First-principles data

| Compound | Space group | Case | Method | Remark | Result |
|---|---|---|---|---|---|
| purple plague | No. 225 | unsupported (110) film with a thickness of 2.34 nm, made, 11-atomic-layer film with current flowing along [001] at 300 K | PBEsol on rescaled r2SCAN geometries | not checked against measurements | ballistic conductance per unit width 16.6 G₀/nm; ballistic conductance per unit area 0.552 ×10¹⁵ S/m²; ballistic G/A as a fraction of the bulk value 0.744; conductivity normalised by its bulk value at the same constant τ 0.513 |
| niobium arsenide | No. 109 | unsupported (112) film with a thickness of 0.68 nm, made, 6-atomic-layer slab with inequivalent surfaces, ordered Cl overlayer adsorbed on the Nb-terminated top at a coverage of 3.2 atoms nm⁻², current in the [11̄0] direction at 300 K | r²SCAN | not checked against measurements; magnetic here, unlike the bulk, perhaps spuriously; functionals differ widely on its moments; very sensitive to the Fermi level | ballistic conductance per unit width 0.776 G₀/nm; ballistic conductance per unit area 0.0885 ×10¹⁵ S/m²; ballistic G/A as a fraction of the bulk value 1.57; conductivity normalised by its bulk value at the same constant τ 0.673; percentage of ballistic conductance carried by majority-spin electrons 87 % |
| PtAl2 | Fm-3m | free-standing 0.63 nm thick (110) film, 3 atomic layers, 300 K, current along [1-10] | r²SCAN | not checked against measurements | ballistic conductance per unit width at E − EF = -0.2 eV 5.31 G₀/nm; ballistic conductance per unit width at E − EF = -0.1 eV 6.19 G₀/nm; ballistic conductance per unit width at E − EF = +0.1 eV 5.24 G₀/nm; ballistic conductance per unit width at E − EF = +0.2 eV 4.95 G₀/nm |
| hafnium disilicide | No. 63 | unsupported (001) film with a thickness of 0.73 nm, made, 4-atomic-layer film with current flowing along [100] at 300 K | r²SCAN | not checked against measurements | ballistic conductance per unit width 3.90 G₀/nm; ballistic conductance per unit area 0.415 ×10¹⁵ S/m²; ballistic G/A as a fraction of the bulk value 1.14; conductivity normalised by its bulk value at the same constant τ 0.821 |
| Os₂Al₃ | No. 139 | unsupported (110) film with a thickness of 0.66 nm, made, 3-atomic-layer film with current flowing along [11̄0] at 300 K | PBEsol + non-self-consistent spin-orbit coupling on rescaled r2SCAN geometries | not checked against measurements | ballistic conductance per unit width at E − EF = -0.2 eV 5.22 G₀/nm; ballistic conductance per unit width at E − EF = -0.1 eV 4.98 G₀/nm; ballistic conductance per unit width at E − EF = +0.1 eV 5.16 G₀/nm; ballistic conductance per unit width at E − EF = +0.2 eV 4.22 G₀/nm |
| Au | Fm-3m | free-standing 1.19 nm thick (111) film, 5 atomic layers, with 6.8 N atoms/nm² adsorbed in an ordered layer on the top face, 300 K, current along [1-21] | r²SCAN | not checked against measurements; the adsorbed layer is unstable against desorbing as molecules | ballistic conductance per unit width 8.85 G₀/nm; ballistic conductance per unit area 0.575 ×10¹⁵ S/m²; ballistic G/A as a fraction of the bulk value 0.665; conductivity normalised by its bulk value at the same constant τ 0.395; ballistic conductance ratio G/G_clean (same crystallographic direction) 0.667 |
| niobium disilicide | No. 180 | unsupported (0001) film with a thickness of 1.1 nm, made, 5-atomic-layer film with current flowing along [101̄0] at 300 K | PBEsol on rescaled r2SCAN geometries | not checked against measurements | ballistic conductance per unit width at E − EF = -0.2 eV 7.42 G₀/nm; ballistic conductance per unit width at E − EF = -0.1 eV 7.51 G₀/nm; ballistic conductance per unit width at E − EF = +0.1 eV 6.72 G₀/nm; ballistic conductance per unit width at E − EF = +0.2 eV 6.63 G₀/nm |
| Al3Hf | I4/mmm | free-standing 1.88 nm thick (101) film, D022 structure, 21 atomic layers, both faces Al-terminated and cut 0.90 Å above the next Al layer, 300 K, current along [1-1-1] | r²SCAN | not checked against measurements; partly reconstructed from the ideal cut | ballistic conductance per unit width at E − EF = -0.2 eV 10.6 G₀/nm; ballistic conductance per unit width at E − EF = -0.1 eV 10.0 G₀/nm; ballistic conductance per unit width at E − EF = +0.1 eV 8.27 G₀/nm; ballistic conductance per unit width at E − EF = +0.2 eV 7.69 G₀/nm |